| compound | symmetry | theory | remark | result | measured |
|---|---|---|---|---|---|
| TcRb₂I₄Br₂ | C2/m | r2SCAN+rVV10 | - | elastic constant (C44) 5.9 GPa; elastic constant (C55) 11.5 GPa; elastic constant (C66) 9.0 GPa; elastic constant (C15) -1.7 GPa; elastic constant (C25) -0.2 GPa; elastic constant (C35) 0.1 GPa | - |
| Ca2RhPd3Ga4 | P-4m2 | r2SCAN | - | mean Bader charge (Ca) 1.45 e; mean Bader charge (Rh) -0.80 e; mean Bader charge (Pd) -1.00 e; mean Bader charge (Ga) 0.23 e | - |
| Sn₃IrY₄ | Pmm2 | r2SCAN | - | mean Bader basin volume (Y) 17.4 Å³; mean Bader basin volume (Ir) 34.2 Å³; mean Bader basin volume (Sn) 35.0 Å³ | - |
| VRb₃Te₂Se₂ | Fmm2 | r2SCAN+rVV10 | - | volume 38 Å³ per atom | - |
| Zn₄Au₉Ag₂ | P3̄m1 | r2SCAN | - | mean Bader charge (Ag) 0.21 e; mean Bader charge (Au) -0.33 e; mean Bader charge (Zn) 0.64 e | - |
| bcc antimony | - | r2SCAN+rVV10 | metallic, and in good metals electrons carry most of the heat | bulk over shear modulus 3.12; longitudinal sound speed 3.55 km/s; transverse sound speed 1.68 km/s; mean sound speed 1.89 km/s; Debye temperature 189 K; minimum lattice thermal conductivity 0.43 W/(m K) | Sb (R-3m): transverse speed of sound 1800 m/s (295 K); Sb (rhombohedral, R-3m): longitudinal speed of sound 3140 m/s, or 3.14 km/s (293 K), Debye temperature 211 K |
| ordered Ba₀.₅Sr₀.₅In | Pmm2 | r2SCAN | - | elastic constant (C11) 32.3 GPa; elastic constant (C12) 15.4 GPa; elastic constant (C13) 16.0 GPa; elastic constant (C22) 40.1 GPa; elastic constant (C23) 22.2 GPa; elastic constant (C33) 43.7 GPa | - |
| thortveitite-type manganese pyroarsenate | - | r2SCAN+U | - | electrons per atom (filled shells, Mn 3d) 5.1; band centre from the valence band top (filled shells, Mn 3d) -2.02 eV; electrons per atom (filled shells, As 4s) 0.5; band centre from the valence band top (filled shells, As 4s) -9.93 eV; electrons per atom (filled shells, As 4p) 1.2; band centre from the valence band top (filled shells, As 4p) -6.16 eV | - |